Computed values

Calculations on Li4NpO5 [I4/m, No. 87] (temperature: 300) with Boltzmann equation in PBEsol yield an average phonon linewidth-to-frequency ratio at 300 K from the Boltzmann transport equation with PBEsol of 7.24 % and a ratio of off-diagonal to total phonon thermal conductivity at 300 K in a PBEsol BTE calculation of 12.46 %.